Relaxed structures from a DFT study of interstitial O near the interface of amorphous HfO2 on amorphous In3GaZn2O8

They can include metastable forms and reference structures, such as a clean host or a free molecule. Learned potentials proposed many of the starting structures, and made any amorphous part.

A periodic cell (Ga10Hf40In30O161Zn20, charge -1, net moment 1 μB), relaxed in r2SCAN:
261
Lattice="11 0 0 0 11 0 0 0 26.6804" pbc="T T T"
O 4.348 5.754 0.321
In 1.721 9.259 0.257
O 5.064 0.022 0.513
Ga 0.836 4.089 0.743
O 3.471 8.271 0.72
O 10.506 5.402 0.912
In 9.623 1.841 0.952
Zn 5.072 1.886 1.087
O 0.401 7.793 1.122
O 7.005 5.304 1.424
Zn 6.899 7.392 1.419
O 7.413 9.671 1.476
O 8.846 7.348 1.577
In 9.606 9.396 1.792
O 0.584 2.617 1.915
O 0.692 10.222 1.895
In 1.881 0.959 1.98
O 1.941 5.062 1.975
In 4.861 9.513 1.951
In 3.655 6.515 2.104
Zn 7.216 0.424 2.296
In 8.882 5.269 2.342
O 3.57 2.163 2.42
Ga 0.727 6.461 2.403
O 9.229 0.414 2.483
O 6.431 2.281 2.513
Zn 5.932 4.124 2.461
O 9.14 3.202 2.759
O 5.382 7.614 2.756
O 3.12 10.413 2.926
Zn 3.025 3.807 3.289
O 2.11 7.351 3.284
O 4.598 5.026 3.459
O 5.773 10.713 3.539
O 10.499 5.933 3.664
In 1.522 9.257 3.7
Zn 4.229 0.856 3.841
O 10.25 9.088 3.884
Zn 7.753 2.443 3.983
In 10.99 3.374 3.991
O 7.877 5.617 4.237
O 0.678 1.267 4.266
In 9.928 0.122 4.527
In 5.759 6.582 4.67
In 9.229 7.374 4.678
O 1.85 3.959 4.775
O 7.273 8.102 4.857
O 7.989 0.691 4.952
In 6.622 9.945 5.326
O 3.475 1.338 5.49
O 9.772 3.643 5.633
O 7.032 3.095 5.686
O 3.82 6.913 5.661
O 1.827 9.298 5.753
Ga 8.068 4.65 5.863
In 1.518 1.138 6.24
In 2.597 5.263 6.224
O 4.722 9.709 6.315
O 6.308 5.521 6.374
O 10.637 0.027 6.525
Ga 3.336 8.467 6.518
O 9.89 7.93 6.555
Ga 4.237 0.407 6.911
Zn 5.485 3.592 6.885
In 7.599 1.423 6.984
Zn 0.308 9.163 6.99
O 7.428 10.347 7.213
O 5.539 1.571 7.418
O 8.817 5.309 7.44
O 3.813 4.242 7.505
O 0.989 5.526 7.458
In 10.557 3.967 7.677
O 2.702 0.275 7.887
O 0.835 2.25 7.917
Ga 9.133 7.047 7.947
O 9.068 2.312 8.08
Zn 6.359 6.054 8.203
O 2.821 8.086 8.249
In 10.282 0.561 8.58
O 7.529 7.544 8.741
O 6.328 4.066 8.798
O 0.465 9.746 8.867
Zn 1.446 6.712 8.967
In 6.995 9.63 9.099
O 10.403 7.005 9.287
Zn 5.396 1.3 9.442
Zn 2.091 1.944 9.367
In 2.609 9.786 9.524
In 4.308 4.451 9.57
O 4.946 10.374 9.584
O 7.269 1.216 9.708
O 9.018 10.021 9.728
In 8.005 3.341 9.774
O 10.025 4.218 9.8
O 5.271 6.41 9.84
O 3.955 2.433 9.874
O 2.628 5.628 10.214
Ga 10.478 8.783 10.276
O 10.403 1.191 10.535
O 2.276 0.449 10.727
O 1.352 7.998 10.686
Ga 9.781 5.886 10.784
In 6.992 7.036 11.116
In 3.726 7.2 11.073
O 6.584 9.051 11.141
O 1.621 2.951 11.187
O 7.986 5.231 11.168
In 8.502 0.546 11.267
O 9.159 7.647 11.334
In 10.582 3.001 11.646
O 3.517 9.16 11.598
Ga 5.128 10.119 11.579
O 8.474 2.676 11.796
Zn 0.742 0.357 11.859
In 3.52 1.915 11.927
O 4.038 4.063 12.075
In 2.01 4.789 12.093
O 10.791 9.661 12.054
O 5.392 0.897 12.209
O 10.842 5.19 12.172
O 5.297 6.759 12.529
In 1.342 8.338 12.775
Zn 8.036 4.213 12.926
O 7.921 10.652 12.991
O 10.8 1.433 13.201
O 2.567 6.582 13.192
In 9.097 8.748 13.163
Ga 4.95 5.095 13.258
O 2.611 0.989 13.571
O 5.202 9.849 13.675
O 6.372 4.105 13.805
O 7.638 7.411 13.834
O 10.753 7.416 13.812
O 1.24 3.921 13.939
Zn 5.864 8.038 13.979
Hf 6.361 0.456 14.174
Zn 3.377 10.37 14.333
O 9.195 4.576 14.423
Hf 10.987 5.555 14.385
Hf 1.159 2.019 14.713
O 2.228 8.775 14.682
Zn 9.857 0.441 14.751
O 4.295 5.305 14.998
O 5.203 1.964 15.112
O 9.406 9.5 15.109
O 8.059 0.74 15.31
Hf 3.138 6.997 15.337
O 0.677 0.06 15.496
Zn 8.271 6.747 15.502
O 10.462 2.462 15.705
O 4.901 7.985 15.672
Hf 5.802 3.939 15.786
O 1.507 5.907 15.851
O 2.491 2.368 16.23
O 5.943 10.789 16.177
O 9.998 5.98 16.25
O 3.227 10.669 16.314
Hf 9.263 3.877 16.434
O 6.924 5.506 16.377
O 7.446 2.901 16.48
Hf 1.441 9.739 16.708
Hf 4.352 1.23 16.84
O 7.631 7.959 17.017
Hf 5.814 8.967 17.191
Hf 7.78 0.97 17.276
O 2.556 7.832 17.308
O 4.619 3.466 17.362
O 10.865 8.312 17.387
O 0.161 4.155 17.609
O 9.483 10.754 17.639
Hf 0.653 6.422 17.652
Hf 2.053 3.337 17.898
O 8.651 4.705 18.223
Hf 9.067 8.854 18.245
O 5.946 1.31 18.311
O 9.246 2.127 18.251
Hf 7.097 6.061 18.329
O 5.326 7.42 18.44
O 7.237 10.05 18.513
O 1.332 10.681 18.502
O 4.51 9.924 18.55
O 3.377 1.902 18.684
O 2.205 5.203 18.732
O 0.91 2.159 19.111
Hf 10.493 0.602 19.216
O 6.005 4.848 19.343
Hf 5.25 3.038 19.431
Hf 10.062 3.71 19.425
Hf 3.619 8.162 19.355
O 10.697 5.899 19.514
O 8.382 7.248 19.456
O 1.502 7.741 19.752
O 10.033 9.517 19.945
Hf 5.928 10.73 20.028
Hf 2.518 0.688 20.087
O 6.839 2.466 20.501
Hf 1.538 5.8 20.637
O 4.536 1.06 20.735
O 9.835 1.965 20.703
O 8.734 4.535 20.741
O 3.64 6.608 20.665
O 2.738 9.724 20.743
O 5.121 9.076 20.936
O 0.647 0.21 21.005
O 0.504 4.008 21.04
O 4.293 3.715 21.134
Hf 9.301 6.39 21.11
Hf 0.707 9.101 21.169
O 7.359 10.705 21.388
O 2.311 1.945 21.717
O 0.099 7.005 21.886
Hf 7.501 3.505 21.985
Hf 0.327 2.166 22.07
O 8.024 7.635 22.082
Hf 4.404 5.513 22.212
O 6.417 5.221 22.382
O 2.266 5.655 22.537
Hf 4.159 2.166 22.641
Hf 3.913 9.155 22.579
Hf 8.205 9.548 22.658
O 1.963 8.584 22.819
O 10.219 9.426 22.782
O 4.195 0.052 23.119
O 8.864 5.393 23.09
O 6.197 2.38 23.253
O 8.905 2.628 23.274
O 4.802 7.384 23.282
O 4.04 4.07 23.622
O 0.613 0.684 23.725
O 0.441 3.264 23.815
Hf 7.267 6.604 23.796
Hf 1.351 6.888 23.814
O 7.276 8.666 24.266
O 8.617 10.935 24.253
Hf 9.73 4.221 24.534
O 3.218 1.856 24.56
Hf 7.531 1.721 24.672
Hf 10.511 10.264 24.68
O 6.135 0.206 24.921
O 10.935 5.924 24.905
O 3.744 9.217 24.861
O 5.764 5.804 24.995
O 2.801 6.32 25.051
O 0.581 8.518 25.236
Hf 4.127 0.137 25.258
Hf 1.176 1.907 25.266
O 8.053 3.523 25.491
O 8.401 6.285 25.499
Hf 3.864 4.324 25.591
Hf 4.488 7.394 25.579
Hf 7.283 9.907 26.076
O 10.842 0.58 26.196
O 10.604 3.135 26.2
O 9.289 9.164 26.218
O 2.174 3.521 26.284
Zn 6.765 4.699 26.299
O 5.296 3.158 26.355
Hf 10.029 7.124 26.351
O 2.384 0.323 26.508
O 7.932 0.976 26.637
O 6.039 8.305 26.561

A periodic cell (Ga10Hf40In30O161Zn20, charge -1, net moment 1 μB), relaxed in r2SCAN:
261
Lattice="11 0 0 0 11 0 0 0 26.6804" pbc="T T T"
O 4.338 5.742 0.335
In 1.715 9.25 0.26
O 5.055 0.013 0.508
Ga 0.838 4.085 0.74
O 3.463 8.262 0.731
In 9.623 1.837 0.95
O 10.508 5.399 0.922
Zn 5.072 1.877 1.076
O 0.385 7.798 1.133
O 7.004 5.295 1.432
Zn 6.896 7.383 1.418
O 7.405 9.664 1.482
O 8.841 7.343 1.593
In 9.605 9.389 1.796
O 0.584 2.611 1.912
O 0.696 10.224 1.9
In 1.889 0.958 1.965
O 1.937 5.054 1.983
In 4.867 9.507 1.952
In 3.654 6.508 2.117
Zn 7.219 0.425 2.285
O 3.573 2.166 2.416
In 8.88 5.269 2.353
Ga 0.723 6.457 2.404
O 9.232 0.409 2.48
O 6.429 2.28 2.507
Zn 5.918 4.12 2.459
O 9.146 3.202 2.767
O 5.384 7.61 2.765
O 3.128 10.415 2.924
Zn 3.025 3.802 3.3
O 2.106 7.346 3.29
O 4.599 5.022 3.474
O 5.78 10.715 3.539
O 10.504 5.928 3.674
In 1.53 9.258 3.695
Zn 4.234 0.857 3.834
O 10.256 9.09 3.891
Zn 7.75 2.45 3.974
In 10.997 3.384 3.995
O 7.885 5.625 4.248
O 0.684 1.28 4.271
In 9.943 0.126 4.523
In 5.772 6.584 4.676
In 9.243 7.378 4.694
O 1.858 3.961 4.793
O 8.005 0.702 4.942
O 7.287 8.106 4.873
In 6.639 9.955 5.32
O 3.492 1.349 5.488
O 9.786 3.65 5.647
O 7.049 3.108 5.684
O 3.832 6.92 5.663
O 1.847 9.32 5.748
Ga 8.085 4.661 5.871
In 1.533 1.145 6.238
In 2.614 5.268 6.24
O 4.744 9.721 6.317
O 6.325 5.533 6.389
O 10.652 0.03 6.529
Ga 3.354 8.481 6.51
O 9.919 7.929 6.573
Ga 4.259 0.422 6.905
Zn 5.504 3.603 6.888
In 7.639 1.437 6.964
Zn 0.337 9.169 6.997
O 7.468 10.359 7.201
O 5.575 1.576 7.407
O 3.838 4.253 7.522
O 8.832 5.32 7.452
O 1.003 5.541 7.473
In 10.576 3.973 7.681
O 2.73 0.298 7.893
O 0.852 2.252 7.922
Ga 9.17 7.05 7.97
O 9.088 2.308 8.102
Zn 6.4 6.068 8.214
O 2.835 8.11 8.237
In 10.314 0.553 8.589
O 6.36 4.07 8.801
O 7.567 7.566 8.77
O 0.505 9.743 8.878
Zn 1.473 6.745 8.971
In 7.031 9.671 9.089
Zn 2.148 1.946 9.346
O 10.408 6.997 9.336
Zn 5.438 1.31 9.42
In 2.648 9.792 9.53
In 4.36 4.473 9.588
O 4.981 10.387 9.57
O 7.304 1.179 9.722
O 9.064 9.997 9.738
In 8.02 3.336 9.79
O 10.039 4.224 9.801
O 4.01 2.444 9.867
O 5.336 6.44 9.865
O 2.695 5.692 10.178
Ga 10.521 8.775 10.306
O 10.435 1.14 10.56
O 2.333 0.466 10.732
O 1.358 7.986 10.707
Ga 9.793 5.876 10.844
O 1.669 2.98 11.129
In 7.077 7.111 11.083
In 3.826 7.209 11.138
O 7.994 5.245 11.175
O 6.67 9.146 11.166
In 8.519 0.496 11.281
O 9.213 7.642 11.44
In 10.618 2.98 11.562
O 3.57 9.18 11.569
Ga 5.162 10.16 11.563
O 8.501 2.664 11.804
Zn 0.817 0.355 11.884
In 3.576 1.961 11.916
O 4.094 4.131 12.008
In 2.036 4.853 12.001
O 10.867 9.657 12.084
O 5.467 0.926 12.227
O 10.836 5.09 12.216
O 5.474 6.782 12.572
In 1.356 8.262 12.805
Zn 7.998 4.191 12.927
O 2.745 6.638 13.118
O 8.162 10.693 13.122
O 10.866 1.498 13.207
Ga 4.958 5.132 13.267
In 9.326 8.741 13.324
O 2.629 1.02 13.547
O 5.217 9.894 13.665
O 1.533 4.014 13.846
O 6.316 4.035 13.801
O 10.825 7.232 13.843
Zn 5.878 8.093 14.01
O 7.726 7.783 14.111
Hf 6.386 0.473 14.213
Zn 3.396 10.378 14.336
Zn 9.803 0.445 14.527
O 8.938 4.855 14.467
Hf 10.973 5.313 14.461
Hf 1.252 2.182 14.646
O 2.202 8.793 14.698
O 4.311 5.334 15.016
O 10.535 9.626 15.029
O 5.176 1.917 15.131
O 8.111 0.738 15.355
O 10.672 3.247 15.394
Hf 3.113 7.002 15.38
Zn 8.266 6.638 15.498
O 0.471 0.534 15.743
O 4.867 8.005 15.678
Hf 5.758 3.903 15.791
O 1.504 5.85 15.881
O 2.498 2.416 16.232
O 5.929 10.755 16.162
O 9.995 5.956 16.347
O 3.04 10.712 16.258
O 6.92 5.442 16.432
O 7.407 2.878 16.479
Hf 9.154 3.976 16.513
Hf 1.132 9.774 16.512
Hf 4.281 1.161 16.85
O 7.612 7.921 17.063
Hf 5.811 8.944 17.208
Hf 7.768 0.956 17.295
O 2.502 7.789 17.319
O 4.605 3.453 17.384
O 10.794 8.276 17.45
O 0.135 4.142 17.718
Hf 0.639 6.411 17.683
O 9.426 10.676 17.655
Hf 2.021 3.336 17.924
O 9.315 2.12 18.114
O 5.919 1.281 18.302
O 8.59 4.683 18.321
Hf 9.012 8.79 18.336
Hf 7.018 6.052 18.378
O 5.271 7.4 18.434
O 1.236 10.627 18.435
O 4.46 9.928 18.507
O 7.198 10.021 18.542
O 3.351 1.865 18.662
O 2.203 5.182 18.775
O 0.92 2.11 19.134
Hf 10.492 0.548 19.175
Hf 3.524 8.16 19.293
Hf 5.212 3.002 19.426
O 5.95 4.834 19.406
Hf 10.047 3.68 19.461
O 8.308 7.198 19.52
O 10.66 5.882 19.563
O 1.44 7.71 19.753
O 9.975 9.485 20.006
Hf 5.905 10.724 20.041
Hf 2.48 0.653 20.056
O 6.82 2.434 20.478
O 4.5 1.057 20.719
O 9.81 1.919 20.661
Hf 1.509 5.78 20.659
O 3.599 6.641 20.673
O 2.704 9.689 20.707
O 8.741 4.49 20.813
O 5.104 9.085 20.924
O 0.622 0.171 20.987
O 4.254 3.692 21.132
O 0.492 3.968 21.051
Hf 9.275 6.359 21.157
Hf 0.676 9.072 21.182
O 7.332 10.71 21.404
O 2.28 1.897 21.706
O 0.077 6.982 21.924
Hf 7.442 3.477 21.981
Hf 0.298 2.117 22.053
O 7.999 7.633 22.103
Hf 4.385 5.503 22.186
O 6.397 5.211 22.388
Hf 4.12 2.147 22.633
O 2.254 5.642 22.551
Hf 3.902 9.125 22.558
Hf 8.187 9.546 22.663
O 1.947 8.569 22.817
O 10.201 9.41 22.803
O 4.176 0.023 23.107
O 8.844 5.413 23.129
O 6.163 2.352 23.251
O 8.869 2.618 23.258
O 4.799 7.368 23.281
O 4.028 4.062 23.614
O 0.593 0.664 23.721
O 0.417 3.232 23.798
Hf 7.237 6.607 23.81
Hf 1.335 6.879 23.827
O 7.255 8.671 24.275
O 8.603 10.934 24.261
O 3.196 1.835 24.546
Hf 9.723 4.197 24.52
Hf 7.507 1.715 24.675
Hf 10.493 10.251 24.69
O 6.12 0.196 24.922
O 10.915 5.907 24.914
O 3.726 9.197 24.863
O 5.741 5.79 25.007
O 2.789 6.311 25.064
Hf 4.113 0.117 25.245
O 0.569 8.505 25.243
Hf 1.165 1.898 25.256
O 8.047 3.518 25.486
O 8.363 6.311 25.529
Hf 3.866 4.32 25.585
Hf 4.471 7.384 25.592
Hf 7.269 9.902 26.082
O 10.834 0.578 26.199
O 10.599 3.136 26.197
O 9.278 9.16 26.227
O 5.298 3.144 26.34
O 2.17 3.512 26.274
Zn 6.768 4.699 26.303
Hf 10.013 7.112 26.357
O 2.376 0.311 26.503
O 7.918 0.975 26.643
O 6.025 8.299 26.57

A periodic cell (Ga10Hf40In30O161Zn20), relaxed in r2SCAN:
261
Lattice="11 0 0 0 11 0 0 0 26.6804" pbc="T T T"
O 4.36 5.72 0.348
In 1.729 9.237 0.272
O 5.067 10.991 0.526
Ga 0.848 4.061 0.742
O 3.474 8.241 0.745
In 9.633 1.816 0.949
O 10.522 5.377 0.922
Zn 5.07 1.861 1.077
O 0.408 7.77 1.134
O 7.002 5.28 1.435
Zn 6.912 7.374 1.436
O 7.436 9.636 1.489
O 8.861 7.324 1.604
In 9.633 9.375 1.801
O 0.582 2.597 1.912
O 0.719 10.189 1.926
In 1.88 0.935 2.008
O 1.945 5.021 2
In 4.867 9.486 1.967
In 3.664 6.485 2.121
Zn 7.23 0.405 2.266
In 8.885 5.248 2.337
O 3.568 2.15 2.408
Ga 0.738 6.436 2.407
O 9.247 0.394 2.484
O 6.411 2.255 2.522
Zn 5.923 4.106 2.474
O 9.138 3.184 2.757
O 5.391 7.59 2.777
O 3.141 10.393 2.964
Zn 3.027 3.774 3.314
O 2.121 7.306 3.314
O 4.594 5.003 3.493
O 5.807 10.69 3.543
O 10.52 5.888 3.673
In 1.568 9.22 3.747
Zn 4.283 0.861 3.805
O 10.29 9.079 3.901
Zn 7.755 2.411 3.963
In 10.986 3.4 3.966
O 0.702 1.285 4.243
O 7.895 5.626 4.228
In 9.971 0.122 4.521
In 5.778 6.578 4.673
In 9.252 7.367 4.668
O 1.86 3.878 4.832
O 7.295 8.088 4.898
O 8.031 0.683 4.953
In 6.658 9.943 5.331
O 3.526 1.378 5.447
O 9.795 3.663 5.635
O 7.058 3.091 5.662
O 3.866 6.904 5.738
Ga 8.087 4.649 5.838
O 1.879 9.195 5.812
In 1.561 1.321 6.199
In 2.617 5.257 6.211
O 6.319 5.49 6.358
O 4.756 9.718 6.351
O 10.718 0.091 6.52
O 9.911 7.985 6.534
Ga 3.401 8.452 6.603
Zn 5.494 3.596 6.846
Ga 4.261 0.437 6.863
In 7.636 1.443 6.965
Zn 0.325 9.217 6.974
O 7.472 10.371 7.211
O 5.569 1.587 7.396
O 8.821 5.366 7.412
O 1.007 5.579 7.433
O 3.814 4.213 7.497
In 10.556 4.029 7.66
O 2.717 0.373 7.832
O 0.859 2.342 7.915
Ga 9.14 7.113 7.913
O 9.088 2.349 8.077
Zn 6.453 6.058 8.165
O 2.963 8.116 8.412
In 10.338 0.614 8.559
O 7.548 7.596 8.718
O 6.358 4.072 8.778
O 0.529 9.774 8.873
Zn 1.404 6.72 8.964
In 7.037 9.676 9.091
O 10.407 7.055 9.258
Zn 5.421 1.353 9.403
Zn 2.098 2.091 9.378
In 4.353 4.481 9.54
In 2.644 9.973 9.462
O 4.945 10.431 9.561
O 7.289 1.219 9.693
O 9.072 10.062 9.717
In 8.024 3.363 9.757
O 10.025 4.281 9.792
O 5.341 6.422 9.776
O 3.989 2.48 9.881
O 2.67 5.665 10.168
Ga 10.52 8.817 10.265
O 10.437 1.259 10.51
O 2.284 0.563 10.72
In 3.727 7.399 10.658
Ga 9.773 5.952 10.758
O 1.309 7.94 10.754
O 6.566 9.094 11.12
In 8.548 0.592 11.236
O 1.633 3.051 11.171
O 7.987 5.291 11.17
In 6.957 7.073 11.157
O 9.155 7.705 11.296
Ga 5.117 10.191 11.536
In 10.598 3.084 11.626
O 3.498 9.224 11.55
O 8.483 2.716 11.78
Zn 0.756 0.417 11.852
In 3.559 1.978 11.928
O 4.028 4.099 12.093
In 2.032 4.888 12.06
O 10.809 9.72 12.062
O 5.435 0.943 12.196
O 10.859 5.299 12.151
O 5.082 6.841 12.443
In 1.316 8.363 12.815
Zn 8.073 4.257 12.907
O 8.011 10.672 12.979
In 9.072 8.811 13.08
O 10.809 1.538 13.155
Ga 4.905 5.186 13.242
O 2.596 1.03 13.535
O 2.165 6.494 13.461
O 7.509 7.561 13.682
O 5.175 9.931 13.656
O 6.411 4.323 13.785
O 1.22 3.954 13.945
O 10.595 7.601 13.917
Zn 5.665 8.088 13.868
Hf 6.37 0.463 14.199
Hf 0.032 5.673 14.327
Zn 3.362 10.419 14.315
O 9.332 4.52 14.367
Zn 9.825 0.717 14.701
Hf 1.209 2.086 14.674
O 2.26 8.793 14.704
O 5.173 1.974 15.025
O 4.224 5.296 14.991
O 8.11 0.39 15.34
O 0.548 10.983 15.339
Zn 7.818 6.763 15.362
Hf 3.062 6.97 15.418
O 4.858 7.979 15.626
O 10.47 2.377 15.703
Hf 5.791 3.913 15.729
O 1.295 6.029 15.978
O 9.549 5.977 16.063
O 2.477 2.44 16.226
O 7.467 2.769 16.249
O 5.897 10.837 16.178
O 3.212 10.771 16.265
Hf 9.226 3.78 16.39
O 6.801 5.501 16.432
Hf 1.436 9.827 16.629
Hf 4.369 1.283 16.847
O 7.612 8.129 16.803
Hf 5.769 8.961 17.164
Hf 7.772 0.818 17.289
O 4.755 3.414 17.354
O 9.699 6.577 17.38
O 2.653 7.791 17.367
O 0.076 8.503 17.402
O 0.039 4.14 17.588
O 9.466 10.609 17.604
Hf 1.898 3.313 17.92
Hf 0.772 6.589 17.896
O 9.205 1.992 18.224
O 8.5 4.469 18.206
Hf 9.118 8.66 18.152
O 5.944 1.276 18.328
Hf 7.077 5.963 18.402
O 5.379 7.408 18.431
O 1.327 10.77 18.442
O 4.48 9.903 18.545
O 7.217 10.008 18.501
O 3.336 1.934 18.677
O 2.183 5.114 18.797
O 0.814 2.149 19.13
Hf 10.456 0.492 19.198
Hf 9.978 3.627 19.421
O 5.949 4.84 19.443
Hf 3.658 8.118 19.385
Hf 5.222 2.997 19.457
O 8.303 7.206 19.491
O 10.691 5.849 19.608
O 1.496 7.643 19.728
O 10.061 9.397 19.894
Hf 5.919 10.687 20.018
Hf 2.501 0.652 20.064
O 6.811 2.433 20.517
O 4.512 1.023 20.714
O 9.785 1.892 20.692
O 8.689 4.509 20.738
Hf 1.513 5.693 20.73
O 3.623 6.563 20.7
O 2.701 9.67 20.712
O 5.092 9.026 20.921
O 0.619 0.146 20.982
O 0.456 3.939 21.077
Hf 9.283 6.352 21.142
O 4.258 3.67 21.162
Hf 0.683 9.047 21.18
O 7.333 10.654 21.395
O 2.281 1.882 21.71
O 0.105 6.961 21.924
Hf 7.482 3.461 22.004
Hf 0.287 2.091 22.066
O 8.015 7.606 22.116
Hf 4.409 5.469 22.237
O 6.415 5.18 22.416
Hf 4.134 2.12 22.645
O 2.265 5.6 22.6
Hf 3.901 9.111 22.585
Hf 8.182 9.519 22.681
O 1.957 8.548 22.823
O 10.202 9.399 22.775
O 4.199 0.003 23.116
O 8.868 5.361 23.099
O 6.183 2.333 23.261
O 8.897 2.584 23.274
O 4.793 7.352 23.296
O 4.043 4.024 23.645
O 0.605 0.635 23.726
O 0.433 3.205 23.81
Hf 7.268 6.572 23.82
Hf 1.352 6.865 23.854
O 7.259 8.633 24.292
O 8.61 10.903 24.272
Hf 9.742 4.175 24.531
O 3.201 1.799 24.552
Hf 7.516 1.69 24.686
Hf 10.505 10.226 24.689
O 6.131 0.17 24.936
O 10.932 5.886 24.918
O 3.732 9.179 24.874
O 5.758 5.778 25.014
O 2.801 6.295 25.093
O 0.581 8.484 25.248
Hf 4.125 0.097 25.265
Hf 1.177 1.868 25.264
O 8.056 3.496 25.488
O 8.397 6.265 25.52
Hf 3.871 4.301 25.609
Hf 4.49 7.367 25.601
Hf 7.284 9.874 26.092
O 10.842 0.542 26.201
O 10.609 3.108 26.2
O 9.292 9.129 26.229
O 5.308 3.121 26.343
O 2.18 3.485 26.282
Zn 6.773 4.669 26.31
Hf 10.033 7.093 26.363
O 2.387 0.292 26.523
O 6.033 8.283 26.591
O 7.924 0.952 26.659
